{"compound": "a single Mg adatom at a B step (with a triangular microfacet) of Zn(0001)", "method": "transition-state theory on RPBE with r2SCAN+rVV10's prefactor", "remark": "the same calculation in r2SCAN+rVV10 missed its lab check on barriers; only a scale, as the barrier is under 3 kT", "k_edge per path for hopping along the step foot (T = 400 °C) [s⁻¹]": 1.6e+11}
{"compound": "a single Ta adatom at a close-packed step of Cu(100)", "method": "transition-state theory on PBEsol with r2SCAN+rVV10's prefactor", "remark": "the same calculation in r2SCAN+rVV10 missed its lab check on barriers; the adatom is metastable, as it's lower once it enters or rearranges the surface; functionals disagree on its spin", "k_edge per path for hopping along the step foot (T = 25 °C) [s⁻¹]": 60000, "k_edge per path for hopping along the step foot (T = 100 °C) [s⁻¹]": 2e+06, "k_edge per path for hopping along the step foot (T = 250 °C) [s⁻¹]": 1.1e+08, "k_edge per path for hopping along the step foot (T = 400 °C) [s⁻¹]": 9.7e+08}
{"compound": "Ta monomer at an A step (square microfacet) on Pd(111)", "method": "transition-state theory on RPBE with PBEsol's prefactor", "remark": "the same calculation in r2SCAN+rVV10 missed its lab check on barriers; the adatom is metastable, as it's lower once it enters or rearranges the surface; the slab's magnetism may be an artefact", "k_edge per path for hopping along the step foot (T = 25 °C) [s⁻¹]": 0.031, "k_edge per path for hopping along the step foot (T = 100 °C) [s⁻¹]": 20, "k_edge per path for hopping along the step foot (T = 250 °C) [s⁻¹]": 33000, "k_edge per path for hopping along the step foot (T = 400 °C) [s⁻¹]": 2e+06}
{"compound": "Ir monomer at an A step (square microfacet) on Ag(111)", "method": "transition-state theory on RPBE with r2SCAN+rVV10's prefactor", "remark": "the same calculation in r2SCAN+rVV10 missed its lab check on barriers; the adatom is metastable, as it's lower once it enters or rearranges the surface", "k_edge per path for hopping along the step foot (T = 25 °C) [s⁻¹]": 110, "k_edge per path for hopping along the step foot (T = 100 °C) [s⁻¹]": 14000, "k_edge per path for hopping along the step foot (T = 250 °C) [s⁻¹]": 3.4e+06, "k_edge per path for hopping along the step foot (T = 400 °C) [s⁻¹]": 7.1e+07}